Computed values

crystal; system; functional; center–ligand internuclear distance R(Mo–S) [Å]; S–Mo–S angle [°]
gaseous MoS3; name: molybdenum trisulfide; ωB97X-D3(BJ); 2.090; 109